Calculated properties

| compound | system | theory | remark | θ_tilt of the chains (vs surface normal) [degrees] |
|---|---|---|---|---|
| clean anatase TiO2(101) surface | ordered monolayer of the amine C10H6F17N (R-NH2 → RNH2*, R = 1H,1H,2H,2H-perfluorodecyl), 1-molecule cell, 2.58 molecules/nm² | rev-vdW-DF2 | this kind of calculation missed its lab check; such tilts were far too large | 49 |
| pristine (111) facet of Cu | ordered monolayer of the phosphonic acid C6H7O3P (R-PO(OH)2 → RPO3* + H2, R = phenyl), 1-molecule cell, 3.64 molecules/nm² | rev-vdW-DF2 | this kind of calculation missed its lab check; such tilts were far too large | 24 |
| pristine (110) facet of Mo | ordered monolayer of the sulfonic acid C4H10O3S (R-SO3H → RSO3* + ½ H2, R = butyl), 1-molecule cell, 4.77 molecules/nm² | rev-vdW-DF2 | this kind of calculation missed its lab check; such tilts were far too large | 40 |